Within r2SCAN on r2SCAN+rVV10 geometries, a surface Al atom (bonded to 3 O, and to O of the adsorbate; 0.4 Å above the adsorbate-free surface's top heavy atom) beside reacted acetylacetone (enol) (split into C5H7O2 (on Al) and H (on O)) on Al2O3(0001) (α phase, clean surface) (θ = 0.73 nm⁻²) (remark: other products may be lower) is found to have an initial-state Bader charge of Al (no core hole) of 2.48 e and a final-state Bader charge of Al, including the core-hole charge of 2.95 e. A surface Al atom (bonded to 3 Al, and to 2 O of the adsorbate; 0.9 Å above the adsorbate-free surface's top heavy atom) beside the adsorbed product of the step MoO2Cl2 → MoOCl2* + O* on uncovered (111) face of aluminum (θ = 0.91 nm⁻²) was studied in r2SCAN on r2SCAN+rVV10 geometries (remark: the product may have lower forms), where its initial-state Bader charge of Al (no core hole) equals 1.49 e and its final-state Bader charge of Al, including the core-hole charge equals 0.89 e. An oxygen–lanthanum divacancy (V_O–V_La) in rhombohedral perovskite LaAlO3 (charge -1, atom: Al with 5 O at 1.78 to 1.88 Å, 2.1 Å from the defect) was studied in DFT (r2SCAN), where its ground-state partial charge on aluminum from Bader analysis equals 2.48 e and its Δq_Bader(Al) relative to the pristine bulk equals -0.04 e. An Al atom (bonded to 2 C and Cl) of gaseous chlorodiethylaluminium (AlEt2Cl) (single molecule in vacuum) was studied in r2SCAN on r2SCAN+rVV10 geometries, where its initial-state Bader charge of Al (no core hole) equals 2.24 e and its final-state Bader charge of Al, including the core-hole charge equals 2.24 e. Within r2SCAN on r2SCAN+rVV10 geometries, a surface Al atom (bonded to 6 Ru and 4 Al, and to Hf of the adsorbate; 0.1 Å above the adsorbate-free surface's top heavy atom) beside intact adsorbed HfCp(NMe2)3 on clean RuAl(110) (θ = 1.00 nm⁻²) (remark: partly dissociated, with a bond stretched by over 18%; at best metastable, as a reacted form is lower) is found to have an initial-state Bader charge of Al (no core hole) of 1.80 e and a final-state Bader charge of Al, including the core-hole charge of 0.34 e. Within r2SCAN+rVV10, one Al atom on free-standing monolayer h-BN with a Stone-Wales defect (where it lands from above) (remark: the atom heals the defect) is found to have a Bader charge of Al of 1.69 e, a Hirshfeld spin moment of Al of 0.76 μB, a M_tot of 1 μB and a shortest aluminum–nitrogen distance of 1.82 Å. A Ge–C defect pair (Ge_Al–C_N) in AlN (charge state 0) was studied in DFT (r2SCAN), where its Al Bader charge averaged over 2 atoms located 3.7 Å from the center of the defect equals 2.41 e and its Bader atomic charge at a single N site (distance to defect centre: 3.7 Å) equals -2.41 e. Within DFT (r2SCAN), Al on Au's site at the top of the slip by 1/6[11-2] on (111) in Au (Fm-3m) is found to have a QTAIM charge of Al in the site adjacent to the fault plane of 1.84 e, a distance between aluminum and its closest atom, for Al on the site nearest the fault plane of 2.759 Å, an aluminum Bader net charge away from the fault (bulk-like site) of 1.79 e, a distance between Al and its closest neighboring atom, far from the fault of 2.865 Å and a relaxation volume at a bulk-like site far from the fault plane of -2.8 Å^3. Within DFT (r2SCAN), a N–Al defect pair (N_i–Al_Ga) in GaN (charge -1, atom: Al with 5 N at 1.85 to 1.96 Å, part of the defect) is found to have a ground-state partial charge on aluminum from Bader analysis of 2.44 e. An Al atom (bonded to 3 C, and to N of the surface) of intact adsorbed AlMe3 on distorted cubic TaN(100) without adsorbates (θ = 0.65 nm⁻²) was studied in r2SCAN on r2SCAN+rVV10 geometries (remark: the thin slab distorts; the surface is metastable, as it has a lower form), where its initial-state Bader charge of Al (no core hole) equals 2.32 e, its final-state Bader charge of Al, including the core-hole charge equals 2.38 e and its adsorbate Bader electron gain in the core-hole state (overstates charge transfer) equals 0.50. A surface Al atom (bonded to 6 Ni and 4 Al, and to O of the adsorbate; 0.1 Å above the adsorbate-free surface's top heavy atom; one of 4 alike) beside reacted O2 (split into 2 × O (on Al and Ni)) on clean NiAl(110) (θ = 1.08 nm⁻²) was studied in r2SCAN on r2SCAN+rVV10 geometries (remark: other products may be lower), where its initial-state Bader charge of Al (no core hole) equals 1.84 e and its final-state Bader charge of Al, including the core-hole charge equals 0.68 e. Within DFT (r2SCAN), an interstitial Al atom in amorphous hydrogenated silicon carbonitride, a-SiCN:H, containing 21 at.% H (total cell charge 0, mean over cells of the lowest-energy site) (remark: the glass is a bond-switching model; the guest binds to a flaw of the glass in some cells; an electronic state is unsure) is found to have a Bader charge of Al of 2.34 e and a M_tot of 1 μB. Within r2SCAN on r2SCAN+rVV10 geometries, an Al atom (bonded to H and 2 C, and to 3 Si of the surface) of intact adsorbed AlHMe2 on bare Si(100) p(2×2) surface with tilted dimers (θ = 0.85 nm⁻²) (remark: at best metastable, as a reacted form is lower) is found to have an initial-state Bader charge of Al (no core hole) of 2.18 e. An Al atom (bonded to H and 2 C, and to O of the surface) of intact adsorbed AlHMe2 on α-cristobalite SiO2(101) with 4.9 single silanols per nm² (coverage 0.61 per nm²) was studied in r2SCAN on r2SCAN+rVV10 geometries, where its initial-state Bader charge of Al (no core hole) equals 2.29 e, its final-state Bader charge of Al, including the core-hole charge equals 2.36 e and its adsorbate Bader electron gain in the core-hole state (overstates charge transfer) equals 0.16. Within DFT (r2SCAN), an extra Al atom in amorphous W4N (relaxed from the largest voids, mean over sites) (remark: a learned potential made the glass) is found to have an electrons lost by Al at the lowest-barrier hop's transition state (Bader analysis) of 2.05 e, a V_Bader(Al) at the lowest-barrier saddle point of 5.1 Å^3, a magnetic moment on Al at the transition state for the lowest-energy-barrier hop of 0.0 μB and a closest-atom distance from Al at the transition state of the lowest-barrier diffusion hop of 1.91 Å. Within DFT (r2SCAN), an Al–Al defect pair (Al_Zn–Al_Ga) in InGaZnO4 (P2/m) (Ga and Zn ordered in rows, charge +1, atom: Al with 5 O at 1.79 to 2.22 Å, part of the defect) is found to have a ground-state partial charge on aluminum from Bader analysis of 2.50 e. Within r2SCAN (VASP), one Al atom in place of Si at a (4,4) stacking fault (quadruple Shockley type) on the (0001) plane of SiC (P63mc) (4H polytype, Zhdanov notation read towards the Si face, charge state -1) is found to have a QTAIM charge of Al in the site adjacent to the fault plane of 2.3 e, a minimum Al–C separation for the site nearest the fault plane of 1.972 Å, an Al off-site displacement (site nearest the fault plane) of 0.00 Å, an aluminum Bader net charge away from the fault (bulk-like site) of 2.3 e, a shortest nearest-neighbour distance d(Al–C) at a site remote from the fault of 1.972 Å and a distance of the Al atom from its ideal site in the bulk-like region far from the fault of 0.00 Å. Al diffusing by the vacancy mechanism in TiN (Fm-3m) (replacing nitrogen, with a nitrogen-site vacancy as its partner) was studied in DFT (r2SCAN), where its Bader charge of Al in the lowest-energy configuration equals -0.33 e, its m_Al, lowest-energy state equals 0.0 μB, its relaxation volume in the lowest-energy state equals 13.1 Å^3, its nearest aluminum-titanium separation in the lowest-energy state equals 2.27 Å and its nearest aluminum-nitrogen separation in the lowest-energy state equals 2.95 Å. Within r2SCAN (VASP), Al_Ru at the (111) intrinsic stacking fault in Ru (Fm-3m) is found to have a QTAIM charge of Al in the site adjacent to the fault plane of 2.0 e, a minimum Al–Ru separation for the site nearest the fault plane of 2.677 Å, an Al off-site displacement (site nearest the fault plane) of 0.06 Å, an aluminum Bader net charge away from the fault (bulk-like site) of 1.9 e, a shortest nearest-neighbour distance d(Al–Ru) at a site remote from the fault of 2.715 Å and a distance of the Al atom from its ideal site in the bulk-like region far from the fault of 0.00 Å. Within DFT (r2SCAN), an isolated Al atom dissolved in a-SiOC (9% C, no H) (total cell charge +3, mean over cells of the lowest-energy site) (remark: the glass is a bond-switching model) is found to have a Bader charge of Al of 2.59 e and a M_tot of 0 μB. Within DFT (r2SCAN), aluminum in place of an tungsten atom in amorphous WN (arithmetic mean over sites) (remark: a learned potential made the glass) is found to have a Bader charge of Al of 2.40 e, a V_B(Al) of 4.2 Å^3, an atomic magnetic moment of Al of 0.0 μB and a nearest-neighbor distance of Al of 1.89 Å. interstitially incorporated Al in amorphous Sc2O3 (charge state +3, averaged over cells) was studied in DFT (r2SCAN) (remark: a learned potential made the glass), where its Bader charge of Al at the migration saddle point equals 2.54 e, its total magnetization at the diffusion saddle point equals 0 μB, its nearest-neighbor distance of Al at the transition state of migration equals 1.71 Å and its strain energy of the glass at the transition state of migration equals 6.52 eV. an interstitial Al atom in low-density a-SiO2 (total cell charge +2, mean over cells of the lowest-energy site) was studied in DFT (r2SCAN) (remark: the glass is a bond-switching model; charge or spin leaves the guest in some cells), where its Bader charge of Al equals 2.60 e and its M_tot equals 1 μB. interstitially incorporated Al in amorphous TiO2 (charge state +3, averaged over cells) was studied in DFT (r2SCAN) (remark: a learned potential made the glass), where its Al Bader charge, initial configuration of migration equals 2.59 e, its total spin moment at the initial state (IS) of the hop equals 0 μB, its closest-atom distance from Al at the starting site for migration equals 1.81 Å and its lattice strain energy of the amorphous network before the migration jump equals 4.34 eV.